Calculated properties

A neutral vacancy on the Te sublattice (V<sub>Te</sub>) (site 2 of 4) in rhombohedral MgCd<sub>6</sub>Se<sub>3</sub>Te<sub>4</sub> (#160) (relative to the pure elements, supercell of 42 atoms) was studied in DFT (PBEsol), where its formation energy E<sub>f</sub> equals 2.47 eV. Neutral antisite Ga on the Cu sublattice (Ga<sub>Cu</sub>) in tetragonal copper gallium telluride CuGa<sub>2</sub>Te<sub>4</sub> (#111) (relative to the pure elements, supercell of 28 atoms) was studied in HSE06 hybrid DFT (remark: doubtful: it includes the strain energy of another functional's geometry), where its formation energy E<sub>f</sub> equals -1.36 eV. The neutral O interstitial (O<sub>i</sub>) in trigonal scandium indium gallium nitride Sc<sub>3</sub>In<sub>2</sub>GaN<sub>6</sub> (#164) (relative to the pure elements, supercell of 36 atoms) was studied in MACE-MPA-0 (machine-learned potential), where its formation energy E<sub>f</sub> equals 0.04 eV. Within MACE-MPA-0 (machine-learned potential), the neutral Cu interstitial (Cu<sub>i</sub>) in rhombohedral gadolinium thallium sulfide GdTlS<sub>2</sub> (#166) (relative to the pure elements, supercell of 28 atoms) is found to have a formation energy E<sub>f</sub> of 1.13 eV.